Simulation summary

formula  symmetry  method  result
Sr3Cu3Zn2  Cmcm  DFT (r2SCAN)  interband part of Im ε(ω) at a photon energy of 3 eV 5.3; interband part of Im ε(ω) at a photon energy of 5 eV 2.0
Y2Pt8As  Amm2  DFT (r2SCAN)  interband part of Im ε(ω) at a photon energy of 0.5 eV 80; interband part of Im ε(ω) at a photon energy of 0.75 eV 55; interband part of Im ε(ω) at a photon energy of 1 eV 50; interband part of Im ε(ω) at a photon energy of 1.25 eV 43; interband part of Im ε(ω) at a photon energy of 1.5 eV 32; interband part of Im ε(ω) at a photon energy of 2 eV 21